| Crystal | Functional | Remark | Thermochemical threshold energy at 0 K [eV] |
|---|---|---|---|
| the gas-phase dissociative ionization e⁻ + IrO2F2 → IrOF2 + O⁺ + 2 e⁻ | B2GP-PLYP-D3(BJ)//ωB97X-D3(BJ) | not checked against measurements; spin-contaminated | 16.76 |